[r2SCAN] a-SiO2/(Ba,La)Ox/a-HfO2 (Ba:La = 75:25 in the interlayer) (remark: a learned potential made the glass): threshold voltage shift ΔVth = -1.27 V, added stack thickness Δt = 3.08 Å, energy per cation relative to the crystalline oxide = -1.21 eV
[r2SCAN] a-SiO2/(Ba,P)Ox/a-HfO2 (Ba:P = 75:25 in the interlayer) (remark: a learned potential made the glass): threshold voltage shift ΔVth = -1.17 V, added stack thickness Δt = 3.25 Å, energy per cation relative to the crystalline oxide = -1.67 eV
[r2SCAN] a-SiO2/GdO_x/a-HfO2 (remark: a learned potential made the glass): threshold voltage shift ΔVth = -0.396 V, added stack thickness Δt = 2.65 Å, energy per cation relative to the crystalline oxide = -0.181 eV
[r2SCAN] a-SiO2/(Rb,La)Ox/a-HfO2 (Rb:La = 75:25 in the interlayer) (remark: a learned potential made the glass): threshold voltage shift ΔVth = -1.80 V, added stack thickness Δt = 2.92 Å, energy per cation relative to the crystalline oxide = -1.48 eV
[r2SCAN] a-SiO2/(Ac,Cs)Ox/a-HfO2 (Ac:Cs = 75:25 in the interlayer) (remark: a learned potential made the glass): threshold voltage shift ΔVth = -0.971 V, added stack thickness Δt = 3.51 Å, energy per cation relative to the crystalline oxide = -0.854 eV
[r2SCAN] a-SiO2/(In,Y)Ox/a-HfO2 (In:Y = 75:25 in the interlayer) (remark: a learned potential made the glass): threshold voltage shift ΔVth = -0.338 V, added stack thickness Δt = 2.43 Å, energy per cation relative to the crystalline oxide = 0.235 eV
[r2SCAN] a-SiO2/(Eu,Ta)Ox/a-HfO2 (Eu:Ta = 50:50 in the interlayer) (remark: a learned potential made the glass): threshold voltage shift ΔVth = -0.298 V, added stack thickness Δt = 3.02 Å, energy per cation relative to the crystalline oxide = -0.103 eV